Calculated properties

- vacancy-compensated Sr-doped Hf0.5Zr0.5O2 (monoclinic, P21/c) with 3.12% Sr on cation sites and 1.56% vacancies on O sites, in-plane cell vectors of the polar phase's (001) plane scaled by +2% biaxial strain, own orientation of lowest energy, one special quasi-random Zr16Hf15SrO63 cell: r2SCAN+rVV10 (remark: not checked against measurements) mean static permittivity (at fixed strain) 18.6, static permittivity normal to the film (at fixed strain, with its long axis in the film's plane and its twofold axis in the film's plane) 20.9, mean optical permittivity 4.66, lowest principal static permittivity (at fixed strain) 15.7, middle principal static permittivity (at fixed strain) 19.1, highest principal static permittivity (at fixed strain) 20.9
- interstitial O atom in the vicinity of the a-Al2O3/a-InGaZn4O7 interface, 0.3 Å into the amorphous Al2O3 from interface 2, bonded to 1 Al + 1 O at charge 0, bonded to 2 Al + 1 Ga at charge -2: TASK (remark: one site in one model; a metastable level in HSE06; not converged with the cell's size; the same calculation in HSE06 missed its lab check) transition level above valence band of amorphous InGaZn4O7 (0/-1) 0.67 eV, transition level above valence band of amorphous InGaZn4O7 (-1/-2) 0.45 eV
- clean Co(0001) single-crystal surface, ordered monolayer of the amine C18H39N (R-NH2 → RNH2*, R = octadecyl): rev-vdW-DF2 (remark: not checked against measurements; a small difference, which magnifies errors) reaction energy per added molecule (on going from 3.81 to 4.76 per nm², negative if favourable) -2.2 eV, reaction energy per added molecule (on going from 4.76 to 5.44 per nm², negative if favourable) -1.7 eV
- P42/nmc-phase Hf0.5Zr0.5O2 with 3.12% Al and 3.12% Y cation substitution, compensated by vacancies on 1.56% of the O sites, cell and ions relaxed to zero stress, single Hf15Zr15AlYO63 SQS cell: HSE (remark: not checked against measurements; the tetragonal cell is distorted, and is tetragonal only on average) mean optical permittivity 4.49
- 4H-SiC, point defect Ga_C, 4H polytype, hexagonal carbon site, q = +1, 2 unpaired spins, without phonon-carrier scattering, defect density 1e20 cm⁻³: PBEsol (partly with r2SCAN force constants) + T-matrix and Boltzmann transport (remark: the same calculation in r2SCAN missed its lab check on dopants that give free carriers; the defect's scattering is probably a little low; leaves out scattering by the defect's spin or reorientation; from a small supercell, whose images affect the defect strongly; sensitive to a small gap between the defect's levels) mean phonon-defect scattering rate (2 THz) 2.2 ns⁻¹, mean phonon-defect scattering rate (3 THz) 27 ns⁻¹, mean phonon-defect scattering rate (4 THz) 520 ns⁻¹, mean phonon-defect scattering rate (6 THz) 220 ns⁻¹, mean phonon-defect scattering rate (8 THz) 200 ns⁻¹, mean phonon-defect scattering rate (12 THz) 150 ns⁻¹
- low-density a-InGaZnO4 model with ρ = 4.75 g·cm⁻³, Zn atom (neighbours O at 1.89, 1.96, 1.96 and 2.07 Å; nearest metal Ga at 2.99 Å; 5.54 Å from the defect) at an O vacancy holding one H (charge 0; as H on metal; the missing O was bonded to 2 In and 1 Zn; nearest metals Zn at 1.7 Å, In at 2.3 Å, In at 2.4 Å, Ga at 3.2 Å and Ga at 3.7 Å): HSE06 on r2SCAN geometries (remark: not checked against measurements; a learned potential made the glass; the isotropic part lacks core polarization; this form is never the stable one in HSE06) isotropic ⁶⁷Zn hyperfine coupling 9.9 MHz, principal ⁶⁷Zn hyperfine value (smallest in size) 9.0 MHz, principal ⁶⁷Zn hyperfine value (middle in size) 9.3 MHz, principal ⁶⁷Zn hyperfine value (largest in size) 11.4 MHz
- Si vacancy near the Si4O5N2/Si(001) interface, 1.8 Å from interface 2 into the Si, bonded to 4 Si atoms: HSE (remark: one site in one model; one charge is only metastable; includes a wider rearrangement of the stack; this method missed its lab check; includes rebonding) mass-weighted displacement ΔQ between the charge states (+2/0) 16.9 amu^½ Å
- amorphous In-Ga-Zn-O (In:Ga:Zn = 2:2:1), In atom (bonded to 6 O at 2.16 to 2.34 Å), melt-quench model no. 5, without defects: r2SCAN with semicore states (remark: such values missed their lab check, which had only other elements; a learned potential made the glass) quadrupole coupling C_Q of ¹¹⁵In 158 MHz